1. W2B (I4/mcm), -1.5% uniaxial strain along [001]: HSE06 calculated band gap 0.0 eV [expt.: unstrained W2B (I4/mcm): band gap 0 eV (a metal, no gap)]